DFT results

With detailed balance with unit sticking on r2SCAN+rVV10//rev-vdW-DF2, we obtain for PF$_{3}$ on Pt(111) (remark: the same calculation in rev-vdW-DF2 missed its lab check on binding energies) a common logarithm of the desorption rate coefficient k$_{des}$ in s⁻¹ at 200 °C of -6.6, a common logarithm of the desorption rate coefficient k$_{des}$ in s⁻¹ at 300 °C of -2.6 and a common logarithm of the desorption rate coefficient k$_{des}$ in s⁻¹ at 400 °C of 0.2.

With r2SCAN+rVV10, we obtain for a free-standing (101) slab of polar orthorhombic (Pca21) HfO$_{2}$ with 8 cation layers (polar axis c, with 2 × (O replaced by 2 F) on each face per 36 Å² cell) (remark: not checked against measurements; includes the effect of the field from its faces' net charge; it may have no barrier to the lower form; only metastable) an excess stress per surface in the direction of the 5.01 Å cell edge (positive values tensile) of -2.08 N/m, an excess stress per surface transverse to the 5.01 Å cell edge (positive values tensile) of -1.45 N/m and an excess shear stress per face along the 5.01 Å cell edge (absolute value) of 0.13 N/m.

With transition-state theory on optB88-vdW//r2SCAN+rVV10, we obtain for the reaction Ru(EtCp)(dmpd) → Ru(dmpd)* + EtCp* (Ru(EtCp)(dmpd) = (2,4-dimethylpentadienyl)(ethylcyclopentadienyl)ruthenium) at a full inhibitor layer of pyridine (bound by pyridine → C5H4N* + ½ H2; 4.5 per nm²) on TiN (100), bare (1.78 nm² cell, gas at 10 Pa) (remark: not checked against measurements; from a constrained structure, not a true saddle; the final products' energy is unknown; with estimated vibrations) a log10(net TOF / s⁻¹) at 150 °C, without competing reactions of -84.6, a log10(net TOF / s⁻¹) at 250 °C, without competing reactions of -68.6 and a log10(net TOF / s⁻¹) at 350 °C, without competing reactions of -57.8.

Calculations on cyclo[C(C)CHCHCHCH]* on Ni-terminated δ-Ni$_{2}$Si(100) (b < a < c setting) with rev-vdW-DF2 yield a total net Bader charge summed over the adsorbate atoms of -0.90 e, a work function change upon adsorption at one adsorbate per 1.05 nm² of -0.44 eV and a maximum harmonic vibrational wavenumber of the adsorbate of 3135 cm⁻¹.